DFT results

1. Nb2TaK3O9 (#38), neutral interstitial H atom, 30-atom supercell, referenced to the pure elements: SCAN (remark: doubtful: it includes the strain energy of another functional's geometry) defect formation energy 0.82 eV
2. RbKCl2 (P4/mmm): LDA calculated widest gap near the Fermi level 4.883 eV, calculated gap between filled and empty levels 4.883 eV